Computed values

| crystal | case | method | remark | result |
|---|---|---|---|---|
| OH-terminated amorphous Al2O3 (7.2 groups/nm²) bearing O-Ru(PhEt)(Et-chd·H)* formed from Ru(PhEt)(Et-chd) and O-H* | H2 adsorbed, 1.11 nm² cell | transition-state theory on rev-vdW-DF2//r2SCAN+rVV10 | not checked against measurements; one patch of a glass that a learned potential made; the slab has a lower form | Arrhenius activation energy of molecular desorption at 250 °C 0.02 eV; log10(k_des/s⁻¹) for molecular desorption at 150 °C 12.5; log10(k_des/s⁻¹) for molecular desorption at 250 °C 12.6; log10(k_des/s⁻¹) for molecular desorption at 350 °C 12.6; log10(k_des/s⁻¹) for molecular desorption at 450 °C 12.6 |
| amorphous SiO2 film surface with an areal OH density of 4.1/nm² | H2 adsorbed on a full inhibitor layer of methanesulfonic acid (bound by MeSO3H + OH* → CH3SO3* + H2O; 3.4 per nm²), 1.45 nm² cell | transition-state theory on optB88-vdW//r2SCAN+rVV10 | r2SCAN+rVV10 missed its lab check on layers' densities and losses; one patch of a glass that a learned potential made; the slab has a lower form | Arrhenius activation energy of molecular desorption at 250 °C 0.06 eV; log10(k_des/s⁻¹) for molecular desorption at 150 °C 12.0; log10(k_des/s⁻¹) for molecular desorption at 250 °C 12.2; log10(k_des/s⁻¹) for molecular desorption at 350 °C 12.3; log10(k_des/s⁻¹) for molecular desorption at 450 °C 12.3 |
| bare W(110) | (cyclopentadienyl)tris(dimethylamido)hafnium adsorbed on a full inhibitor layer of isopropanol (bound by iPrOH → C3H7O* + ½ H2; 4.0 per nm²), 1.48 nm² cell | transition-state theory on optB88-vdW//r2SCAN+rVV10 | not checked against measurements; with estimated vibrations | Arrhenius activation energy of molecular desorption at 250 °C 0.84 eV; log10(k_des/s⁻¹) for molecular desorption at 150 °C 9.1; log10(k_des/s⁻¹) for molecular desorption at 250 °C 11.0; log10(k_des/s⁻¹) for molecular desorption at 350 °C 12.3 |
| non-crystalline Si3N4 with 4.3 surface NH2 and 4.3 surface NH per square nanometer | MoO2Cl2 adsorbed on a full inhibitor layer of 1,2,4-triazole (bound by triazole + NH2* → C2H2N3* + NH3; 3.4 per nm²), 1.16 nm² cell | transition-state theory on optB88-vdW//r2SCAN+rVV10 | not checked against measurements; one patch of a glass that a learned potential made; the slab has a lower form; with estimated vibrations | Arrhenius activation energy of molecular desorption at 400 °C 1.28 eV; log10(k_des/s⁻¹) for molecular desorption at 250 °C 5.4; log10(k_des/s⁻¹) for molecular desorption at 400 °C 8.2; log10(k_des/s⁻¹) for molecular desorption at 550 °C 9.9 |
| bare ruthenium(0001) | dicarbonyl(cyclopentadienyl)(ethyl)ruthenium adsorbed on a full inhibitor layer of bis(dimethylamino)dimethylsilane (bound by SiMe2(NMe2)2 → SiC6H17N2* + ½ H2; 1.9 per nm²), less one molecule per cell,, 1.57 nm² cell | transition-state theory on r2SCAN+rVV10 | not checked against measurements; with estimated vibrations | Arrhenius activation energy of molecular desorption at 250 °C 2.54 eV; log10 of the prefactor of molecular desorption in s⁻¹ at 250 °C 19.9; log10(k_des/s⁻¹) for molecular desorption at 150 °C -10.4; log10(k_des/s⁻¹) for molecular desorption at 250 °C -4.6; log10(k_des/s⁻¹) for molecular desorption at 350 °C -0.7 |
| amorphous HfO2 film surface with an areal OH density of 6.7/nm² | tetrakis(tert-butoxo)hafnium adsorbed on a full inhibitor layer of bis(dimethylamino)dimethylsilane (bound by SiMe2(NMe2)2 + H* → SiC4H12N* + C2H7N; 1.7 per nm²), less one molecule per cell,, 1.19 nm² cell | transition-state theory on ωB97M-V//r2SCAN+rVV10 | not checked against measurements; crowded by its periodic images; one patch of a glass that a learned potential made; with estimated vibrations | Arrhenius activation energy of molecular desorption at 250 °C 1.52 eV; log10(k_des/s⁻¹) for molecular desorption at 150 °C 2.8; log10(k_des/s⁻¹) for molecular desorption at 250 °C 6.2; log10(k_des/s⁻¹) for molecular desorption at 350 °C 8.6 |
| amorphous Ta2O5 with 4.7 OH per nm² | H2O adsorbed on a full inhibitor layer of bis(dimethylamino)dimethylsilane (bound by SiMe2(NMe2)2 + H* → SiC4H12N* + C2H7N; 3.1 per nm²), 1.27 nm² cell | transition-state theory on rev-vdW-DF2//r2SCAN+rVV10 | r2SCAN+rVV10 missed its lab check on layers' densities and losses; one patch of a glass that a learned potential made; the slab has a lower form | Arrhenius activation energy of molecular desorption at 250 °C 0.46 eV; log10(k_des/s⁻¹) for molecular desorption at 150 °C 10.7; log10(k_des/s⁻¹) for molecular desorption at 250 °C 11.8; log10(k_des/s⁻¹) for molecular desorption at 350 °C 12.4; log10(k_des/s⁻¹) for molecular desorption at 450 °C 12.9 |
| TiN (100), bare | TiCl4 adsorbed on a full inhibitor layer of acetic acid (bound by AcOH → C2H3O2* + ½ H2; 5.6 per nm²), less one molecule per cell,, 1.78 nm² cell | transition-state theory on rev-vdW-DF2//r2SCAN+rVV10 | not checked against measurements; with estimated vibrations | Arrhenius activation energy of molecular desorption at 250 °C 1.30 eV; log10(k_des/s⁻¹) for molecular desorption at 150 °C 2.7; log10(k_des/s⁻¹) for molecular desorption at 250 °C 5.7; log10(k_des/s⁻¹) for molecular desorption at 350 °C 7.7 |
| hydroxylated m-ZrO2(-111), bridging OH coverage 4.5 nm⁻² | tetrakis(dimethylamido)zirconium adsorbed on a full inhibitor layer of acetic acid (bound by AcOH + OH* → C2H3O2* + H2O; 4.5 per nm²), less one molecule per cell,, 1.33 nm² cell | transition-state theory on optB88-vdW//r2SCAN+rVV10 | not checked against measurements; with estimated vibrations | Arrhenius activation energy of molecular desorption at 250 °C 1.25 eV; log10(k_des/s⁻¹) for molecular desorption at 150 °C 7.4; log10(k_des/s⁻¹) for molecular desorption at 250 °C 10.3; log10(k_des/s⁻¹) for molecular desorption at 350 °C 12.2 |
| bare Cu(111) | HfCl4 adsorbed on a full inhibitor layer of HCOOH (bound by HCOOH → CHO2* + ½ H2; 6.7 per nm²), 1.48 nm² cell | transition-state theory on r2SCAN+rVV10 | not checked against measurements; the inhibitors move aside, over an unknown barrier; with estimated vibrations | Arrhenius activation energy of molecular desorption at 250 °C 1.71 eV; log10 of the prefactor of molecular desorption in s⁻¹ at 250 °C 16.8; log10(k_des/s⁻¹) for molecular desorption at 150 °C -3.5; log10(k_des/s⁻¹) for molecular desorption at 250 °C 0.4; log10(k_des/s⁻¹) for molecular desorption at 350 °C 3.0 |